Simulation summary

Q: What does GGA-PBEsol give for Cu2InAlO4 (space group Imm2) (-3% biaxial strain in the (100) plane)?
A: The electron effective mass is 0.61 m_e.

Q: What does RPBE give for AgLiTa2O6 (space group Cmmm) (at 12 GPa)?
A: The electron effective mass is 0.40 m_e.

Q: What does GGA-PBE give for InTlBi2 (space group P3m1) (at 6 GPa)?
A: The density of electronic states g(E) within roughly 0.2 eV on either side of the Fermi level is 0.086 states/eV per atom.

Task: estimate the LDA result for TmN (space group Fm-3m).
Answer: net magnetic moment μ 1.0 μ_B/atom